Simulation summary

crystal & symmetry & case & functional & remark & result \\
\hline
Al(CH3CH(CH2)CH3)Cl* → AlCl* + CH3CH(CH2)CH3* on the Al/Ni-terminated NiAl(110) surface & - & - & rev-vdW-DF2 & this method puts whole depositions too far uphill & reaction energy relative to isolated adsorbed species, without coadsorbate interactions 0.60 eV \\
zinc-blende boron phosphide & F-43m & nickel interstitial & DD-RSH-CAM & a lower state may be missing; this method missed its lab check on levels & zero-phonon line energy E_ZPL for capture of a hole by the defect with charge 0 1.10 eV; Franck–Condon relaxation energy on hole trapping by the 0 charge state 0.12 eV; average phonon energy ⟨ħω⟩ for hole trapping at a defect of charge 0 66 meV; lower-bound estimate of the Huang–Rhys parameter S for hole trapping in charge state 0 1.8; classical NMP hole-capture barrier (initial charge state 0) 1.98 eV; PL band maximum ħω_max for radiative capture of a VBM hole in charge state 0 0.98 eV \\
clean Ru(0001) & - & band of the antisymmetric Ru-O stretch of O bonded to C and three Ru (mixed with the skeletal bend at Ru bonded to O and 9 Ru; 2 modes per cell) at the reacting site before the step OMe* + H* → MeOH (earlier: MeOH dissociates at a bond to H), A_cell = 1.0 nm² & PBEsol & such values missed their lab check in r2SCAN+rVV10 & mean harmonic wavenumber weighted by IR intensity 333 cm⁻¹ \\
HfCp2Me2 adsorbed on amorphous SiO2 with 4.1 Si-CH3 per nm² & - & associative (non-dissociative) adsorption at 0.69 nm⁻² & rev-vdW-DF2//r²SCAN+rVV10 & not checked against measurements; one small patch, and a learned potential made the glass & E_slab+ads − E_slab − E_ads,free -0.57 eV \\
diamond-cubic germanium & - & hydrogen interstitial, BTE-RTA, T = 300 K, q = +1, n_def = 1e20 cm⁻³, carrier-phonon scattering not included & HSE06 (partly with r²SCAN force constants) + T-matrix and Boltzmann transport & the same calculation in r2SCAN missed its lab check on dopants that give free carriers; rough, as an atom is too loosely held to be harmonic & phonon frequency at 50% thermal conductivity accumulation 1.3 THz; phonon MFP at 50% thermal conductivity accumulation 640 nm \\
hydrogen diffusion from below toward the Pd(111) surface & - & 1.7 × 10¹⁴ H atoms/cm², migration from the most favorable site 2.15–4.3 Å deep to the most favorable one no deeper than 2.15 Å & BEEF-vdW on rescaled rev-vdW-DF2 geometries & - & effective barrier for the overall process, ZPE not included 0.13 eV \\
insertion IrCl(CO)3(g) + SiCl2(g) → Ir(SiCl3)(CO)3(g) & - & - & CCSD(T)//ωB97X-D3(BJ) & the same calculation in ωB97M-V missed its lab check on transition metals' reaction enthalpies & molar reaction enthalpy Δ_rH at T = 298 K -215.4 kJ/mol \\
gas-phase dissociation MoCp2Br2 → MoCp2Br + Br & - & - & r²SCAN-D4//ωB97X-D3(BJ) & not checked against measurements & bond dissociation energy at 0 K 2.43 eV \\
isolated Ne⁰–La⁰ atom pair & - & ΔE = E_pair − ΣE_atom, lowest electronic state identified & scalar-relativistic Hartree-Fock & not checked against measurements & interatomic potential energy U(r) at r = 0.5 Å 1060.6 eV; interatomic potential energy U(r) at r = 0.6 Å 625.1 eV; interatomic potential energy U(r) at r = 0.7 Å 383.5 eV; interatomic potential energy U(r) at r = 0.8 Å 233.4 eV; interatomic potential energy U(r) at r = 0.9 Å 143.8 eV; interatomic potential energy U(r) at r = 1 Å 91.42 eV \\
the gas-phase dissociation C3F6⁺ → CF3CFCF⁺ (rearranged) + F & - & parent molecule: hexafluoropropene & ωB97M-V//ωB97X-D3(BJ) & not checked against measurements & fragmentation energy at 0 K 2.49 eV \\
the reaction CH3C(O)NC* → CH3CO* + CN* on Ir(111) & - & - & r²SCAN+rVV10//rev-vdW-DF2 & the same calculation in rev-vdW-DF2 missed its lab check & energy barrier for the surface reaction from the adsorbed initial state 1.05 eV \\
the gas-phase dissociation SiH3(OAc)⁺ (in loosely held pieces) → SiH2(OAc)⁺ + H & - & - & ωB97M-V//ωB97X-D3(BJ) & not checked against measurements & fragmentation energy at 0 K 0.01 eV \\
w-aluminum nitride & - & hydrogen interstitial adjacent to boron substituting for aluminum, defect charge -1, Cs point symmetry & PBEsol at r²SCAN's lattice & - & length of the defect's B-H bond 1.238 angstrom \\
reaction Ni(dmap)2(g) + 2/3 Si3H8(g) → NiSi2(s) + 2 CH3N(CH3)CH2C(CH3)O(g) + 11/3 H2(g) & - & dmap: 1-dimethylamino-2-propoxide & RPBE//rev-vdW-DF2 & this method missed its lab check, putting depositions too far uphill & electronic contribution to the reaction energy -0.92 eV; Gibbs reaction energy at 200 °C, all gases at 1 bar each -4.13 eV; Gibbs reaction energy at 300 °C, all gases at 1 bar each -4.71 eV; Gibbs reaction energy at 400 °C, all gases at 1 bar each -5.29 eV \\
cubic scandium oxide & - & fluorine substituting for oxygen, chemical potentials referenced to the elemental phases & r²SCAN with HSE06 band edges & not checked against measurements & energy of defect formation with the Fermi level at the gap centre -0.95 eV; equilibrium charge state for a mid-gap Fermi level 1 e \\
HCOO* on Mo(110) & - & - & rev-vdW-DF2 & this method missed its lab check & ΔE_f (vs. H2O(g), CH4(g), H2(g)) -0.16 eV \\